DFT results

K2CdHgCl6 in P4/mmm, at 4.5 gigapascals | DFT-HSE06 | theoretical min. direct gap: 3.481 eV
LiSbTe2 in R-3m | DFT-PBEsol | crystal density: 5.823 g/cm³ | avg. NN distance rNN: 2.994 Å | unit-cell parameter a: 4.273 Å | lattice parameter c: 20.77 Å | mean distance between the lithium site and the 6 closest atoms: 2.974 Å
Fe2PtPd in I4/mmm | DFT-PBE | net magnetic moment μ: 1.63 Bohr magnetons per atom
calcite lutetium orthoborate | DFT-PBE | lowest Γ-point phonon frequency excluding acoustic modes (imaginary reported as negative): 102.9 cm-1 | average high-frequency dielectric constant: 3.427 | isotropically averaged refractive index n(λ → ∞): 1.851 | ne − no: -0.092
ordered In0.5Ga0.5Se, free-standing 2D crystal, uniaxially strained in-plane by +1.6%, normal to a shortest lattice vector, remaining dimensions unchanged | DFT-PBE | lowest Γ-point phonon frequency excluding acoustic modes (imaginary reported as negative): 44.17 cm-1
rhombohedral Al4C3 in R-3m | PET-OMAD-S (machine-learned potential) | heat of formation: -0.10 eV per atom; vs lab value: formation enthalpy -209 kJ/mol (298 K)
GeBi4Te7 in P-3m1 | DFT (LDA) | hole effective mass (harmonic mean over directions): 0.081 m0
NiAuMg2 in P4/mmm, (110) in-plane biaxial strain of -1% | DFT-PBE | cell volume per atom: 16.2 Å3/atom
Ge2BiSbTe5 in R3m | r2SCAN+rVV10 | theoretical band gap: 0.27 eV
HfTi4Nb2N7 in R3m | MACE-MPA-0 (machine-learned potential) | heat of formation: -1.55 eV per atom
Ge7Si in P3m1, +0.5% biaxial strain in the (0001) plane | GFN1-xTB (tight binding) (remark: doubtful: the gap is so narrow that the bands may be crossed or inverted) | theoretical min. direct gap: 0.096 eV
In7GaTe4Se4 in Pm, +2% [100] uniaxial strain, lateral dimensions fixed | r2SCAN+D3(BJ) | avg. NN distance rNN: 2.693 Å | d_min(Ga–first shell): 2.526 Å | distance from gallium to the furthest atom in its first coordination sphere: 2.641 Å